DFT results

Within r²SCAN, a neutral Ge vacancy (6-fold site) in Sn3Ge2SiN8 (R3m) (56-atom cell) is found to have a mean outward displacement of first-shell atoms from the defect site of 0.223 Å and a maximum host-atom displacement of 0.239 Å.
Within GGA-PBEsol, a neutral Zn-site vacancy (V_Zn) in Ga8InZn6 (R-3) (30-atom cell) is found to have a mean outward displacement of first-shell atoms from the defect site of -0.103 Å and a maximum host-atom displacement of 0.316 Å.
A neutral P-on-C antisite defect (P_C) in InTa4C2P (P-6m2) (32-atom cell) was studied in r²SCAN, where its mean outward displacement of first-shell atoms from the defect site equals 0.150 Å and its maximum host-atom displacement equals 0.190 Å.
A neutral Ga-site vacancy (V_Ga) in GaPtSc (P-6m2) (36-atom cell) was studied in r²SCAN, where its mean outward displacement of first-shell atoms from the defect site equals 0.001 Å.
Within r²SCAN, a neutral Al-site vacancy (V_Al) (site 4 of 4) in AlInPSb (P1) (32-atom cell) is found to have a mean outward displacement of first-shell atoms from the defect site of -0.274 Å and a maximum host-atom displacement of 1.286 Å.
Within HSE, a neutral S-site vacancy (V_S) (site 1 of 2) in PdK2S2 (Cmc21) (30-atom cell) is found to have a mean outward displacement of first-shell atoms from the defect site of -0.015 Å and a maximum host-atom displacement of 0.137 Å.
A neutral O vacancy (next to 1 Ta and 2 V) in VTaO4 (I-4m2) (30-atom cell) was studied in r²SCAN, where its mean outward displacement of first-shell atoms from the defect site equals 0.232 Å and its maximum host-atom displacement equals 0.270 Å.
A neutral Cr-site vacancy (v_Cr) (14-fold site) in Cr3V2 (I4/mmm) (25-atom cell) was studied in r²SCAN, where its mean outward displacement of first-shell atoms from the defect site equals -0.018 Å and its maximum host-atom displacement equals 0.062 Å.
A neutral Pd-on-La antisite in LaPd7 (Fm-3m) (32-atom cell) was studied in r²SCAN, where its mean outward displacement of first-shell atoms from the defect site equals -0.075 Å and its maximum host-atom displacement equals 0.075 Å.
Within r²SCAN, a neutral As-on-Ga antisite (site 2 of 3) in Ga3BAs4 (P1) (32-atom cell) is found to have a mean outward displacement of first-shell atoms from the defect site of 0.128 Å and a maximum host-atom displacement of 0.310 Å.
Within r²SCAN, a neutral Li-on-Al antisite in Li2PtAl (F-43m) (64-atom cell) is found to have a mean outward displacement of first-shell atoms from the defect site of 0.015 Å and a maximum host-atom displacement of 0.136 Å.
A neutral In-site vacancy (V_In) in AlInZr6 (Pm-3) (32-atom cell) was studied in r²SCAN, where its mean outward displacement of first-shell atoms from the defect site equals -0.022 Å and its maximum host-atom displacement equals 0.022 Å.
A neutral V-on-Te antisite in Cu3VS2Te2 (Cmm2) (32-atom cell) was studied in r²SCAN, where its mean outward displacement of first-shell atoms from the defect site equals 0.010 Å and its maximum host-atom displacement equals 0.155 Å.
Within r2SCAN+rVV10, a neutral Mo-site vacancy (V_Mo) (site 2 of 2) in molybdenum nitride trichloride (P-1) (40-atom cell) (remark: doubtful: the result may have an error that comes from the set-up or the analysis) is found to have a mean outward displacement of first-shell atoms from the defect site of -0.422 Å.
A neutral Cu vacancy in BaCu2GeS4 (P3121) (24-atom cell) was studied in r²SCAN, where its mean outward displacement of first-shell atoms from the defect site equals 0.095 Å and its maximum host-atom displacement equals 0.154 Å.
A neutral Mo-site vacancy (V_Mo) (14-fold site) in Mo3Ta2 (I4/mmm) (25-atom cell) was studied in r²SCAN (remark: doubtful: the result may have an error that comes from the set-up or the analysis), where its mean outward displacement of first-shell atoms from the defect site equals -0.021 Å.
Within r²SCAN, a neutral Mg-site vacancy (V_Mg) (site 3 of 3) in Mg7Sb (P-6m2) (48-atom cell) is found to have a mean outward displacement of first-shell atoms from the defect site of -0.035 Å and a maximum host-atom displacement of 0.090 Å.
A neutral Se-site vacancy (V_Se) (site 2 of 3) in MgCa4Se5 (R-3m) (40-atom cell) was studied in HSE, where its mean outward displacement of first-shell atoms from the defect site equals -0.037 Å and its maximum host-atom displacement equals 0.038 Å.
A neutral As-site vacancy (V_As) (site 1 of 2) in YLa5As6 (C2/m) (36-atom cell) was studied in r²SCAN, where its mean outward displacement of first-shell atoms from the defect site equals 0.084 Å and its maximum host-atom displacement equals 0.149 Å.
Within r²SCAN, a neutral Ca-site vacancy (V_Ca) in PdY2Ca (P4/mmm) (32-atom cell) is found to have a mean outward displacement of first-shell atoms from the defect site of -0.100 Å and a maximum host-atom displacement of 0.554 Å.
A neutral Te-on-Ge antisite defect (Te_Ge) (site 3 of 4) in copper germanium telluride (P1) (24-atom cell) was studied in r²SCAN, where its mean outward displacement of first-shell atoms from the defect site equals 0.224 Å and its maximum host-atom displacement equals 0.622 Å.
Within r²SCAN, a neutral Ca-site vacancy (V_Ca) (8-fold site) in calcium digermanide (P-3m1) (36-atom cell) is found to have a mean outward displacement of first-shell atoms from the defect site of -0.022 Å and a maximum host-atom displacement of 0.096 Å.
Within r²SCAN, a neutral Hf-on-Sr antisite defect (Hf_Sr) in strontium hafnate (R-3c) (40-atom cell) is found to have a mean outward displacement of first-shell atoms from the defect site of -0.450 Å and a maximum host-atom displacement of 0.450 Å.
Within r2SCAN+D3(BJ), a neutral S-on-Te antisite defect (S_Te) (next to 3 Hf) in SnHfS3Te (Cm) (24-atom cell) is found to have a mean outward displacement of first-shell atoms from the defect site of -0.057 Å and a maximum host-atom displacement of 0.105 Å.
Within r²SCAN, a neutral Y-site vacancy (V_Y) in YLiCs2I6 (Fm-3m) (40-atom cell) is found to have a mean outward displacement of first-shell atoms from the defect site of 0.091 Å and a maximum host-atom displacement of 0.137 Å.
Within r²SCAN, a neutral As-site vacancy (V_As) (site 3 of 3) in Ga3In3N2As4 (Cm) (36-atom cell) is found to have a mean outward displacement of first-shell atoms from the defect site of -0.131 Å and a maximum host-atom displacement of 0.559 Å.
Within r²SCAN, a neutral Nb-on-Ru antisite defect (Nb_Ru) in Ir2RuNb (P4/mmm) (32-atom cell) is found to have a mean outward displacement of first-shell atoms from the defect site of 0.036 Å and a maximum host-atom displacement of 0.092 Å.
A neutral Ag-on-Mg antisite defect (Ag_Mg) in AgAuZrMg (F-43m) (32-atom cell) was studied in r²SCAN, where its mean outward displacement of first-shell atoms from the defect site equals 0.042 Å and its maximum host-atom displacement equals 0.065 Å.
Within r²SCAN, a neutral Hf-on-Nb antisite in TiHf2NbC4 (R3m) (32-atom cell) is found to have a mean outward displacement of first-shell atoms from the defect site of 0.026 Å and a maximum host-atom displacement of 0.028 Å.
Within r²SCAN, a neutral Ca-on-Sr antisite defect (Ca_Sr) in Ga2Ca2Sr (P4/mbm) (30-atom cell) is found to have a mean outward displacement of first-shell atoms from the defect site of -0.040 Å and a maximum host-atom displacement of 0.051 Å.
A neutral Al-on-Ni antisite in NiCu2Al4 (I4/mmm) (28-atom cell) was studied in r²SCAN, where its mean outward displacement of first-shell atoms from the defect site equals 0.117 Å and its maximum host-atom displacement equals 0.141 Å.
A neutral Fe-site vacancy (V_Fe) in Fe2CuInSe4 (I-42m) (32-atom cell) was studied in r²SCAN, where its mean outward displacement of first-shell atoms from the defect site equals -0.078 Å and its maximum host-atom displacement equals 0.109 Å.